Compound, Symmetry, System, Method, Remark, Result
SbBN₂, P3̄m1, "O atom occupying a N lattice site (O_N) (next to 3 Sb), sublattice concentration 1/16", r²SCAN+rVV10, doubtful, total spin moment per cell 0.440 Bohr magnetons; maximum site-projected spin moment 0.078 Bohr magnetons
barium orthostannate (Ba₂SnO₄), -, "(001) film, around 13 angstroms thick, outermost barium swapped out for lead", DFT (LDA), doubtful, z_max − z_min of the atomic positions 10.53 Å
rock-salt manganese monoxide, Fm3̄m, "(001) facet, t_film = 8.7 Å", DFT (PBEsol), not the ground state, DOS within ~0.2 eV of EF 0.359 states/eV per atom; degree of spin polarisation around EF 25.80 %; maximum site-projected spin moment 4.277 Bohr magnetons
CdZnO2, P3m1, -, r²SCAN+D4, -, "elastic constant C44 16.64 GPa; Poisson's ratio (Voigt–Reuss–Hill average) 0.409; speed of sound (longitudinal, polycrystalline) 4.939 km s⁻¹; transverse acoustic velocity vT in polycrystalline form 1.936 km s⁻¹; Debye temperature from elastic wave velocities 272.5 K"
TaNbC2, P-6m2, "neutral Nb vacancy, 32-atom cell, from the pure elements", DFT (PBE), -, E_f 6.1 eV
Ga₃Te₂S, C2/m, -, PET-MAD-S 1.6+D3(BJ) (machine-learned potential), -, average volume per atom 28 Å^3/atom
SnSiO4, Pc, -, DFT (PBEsol), -, formation enthalpy -2.1 eV per atom
wurtzite CdS, P63mc, "(10-10) surface, 18.1 Å film", DFT (r2SCAN), doubtful: it includes the strain energy of another functional's geometry, specific surface energy 0.4 J/m^2